Simulation summary

1. strontium orthoarsenate(0001) slab (space group R-3m), atoms: as cut: band alignment in G0W0 (on r2SCAN's bands) quasiparticle ionisation energy (IE) from G_0W_0 5.58 eV, EA (G0W0) -1.81 eV
2. Sn9PbO20 (space group Cmmm): r2SCAN+rVV10 formation energy -1.86 eV atom⁻¹
3. Al4Ag27Ni (space group Pm-3m): r²SCAN magnetization M 0.00 μB/atom
4. Al8Cu3Ni (space group Pm-3m): r²SCAN bulk modulus 111 GPa
5. Nb3Mg2Pb4SbO20 (space group Amm2): r²SCAN formation energy -1.95 eV atom⁻¹
6. Zr4Hf5CsN10 (space group R-3m): r²SCAN shear elastic modulus 131 GPa, E 325 GPa
7. orthorhombic PMW: HSE06 theoretical band-gap energy 3.44 eV
8. AlGa3In8As12 (space group I-4), temperature: 300, bands: hse06, carriers: electrons, doping: 19: r2SCAN's bands fitted to HSE06's (with spin-orbit coupling) energy gap Eg of the band structure used, at the HSE06+SOC level 0.61 eV
9. Al3Hf11B16 (space group P-6m2), element: Al: r²SCAN γ (most stable face and termination) 1.84 J m-2, WF of the most easily formed facet in its most stable termination 4.16 eV, plan-view Al share of the lowest-surface-energy plane 93 %
10. Na4Cs5Te4 (space group I4/mmm): r2SCAN+rVV10 mean atomic volume 43.4 Å3/atom
11. LiAs5O12 (space group Pm): r2SCAN+rVV10 mean atomic volume 10.6 Å3/atom
12. Pd2Zr3LiN (space group Pmma): r²SCAN mean atomic volume 16.7 Å3/atom